DFT results

At the r²SCAN+rVV10 level, a gain peak (mostly the symmetric Ge-H stretch of GeH3 bonded to Ge) in the infrared difference spectrum (after less before, reacting groups only, field normal to the surface, 20 cm-1 line width) of the step Ge2H6(g) → GeH3* + GeH3* (at neighbouring atoms of two dimers in one row (bare Ge and bare Ge)) on Si(001)-2×1 with adsorbed H on all spectator sites (2.4 nm² per periodic cell) (remark: not checked against measurements; this method's intensities are noisy on Si and Ge, and weak ones by twofold or more; the product may have lower forms) shows a ΔI_IR gained per cell (equal-height single line) of 48 km/mol.
At the r²SCAN+rVV10 level, a gain peak (mostly the rock of CH3 bonded to N; the lower in wavenumber of 2 such) in the infrared difference spectrum (after less before, reacting groups only, field normal to the surface, 20 cm-1 line width) of the step O-H* + SiMe2(NMe2)2 → O-SiMe(NMe2)2* + CH4 on amorphous SiO2 slab bearing 4.1 OH per square nanometer of surface (1.5 nm² per periodic cell) (remark: not checked against measurements; one small patch, and a learned potential made the glass; the product may have lower forms) shows a ΔI_IR gained per cell (equal-height single line) of 140 km/mol.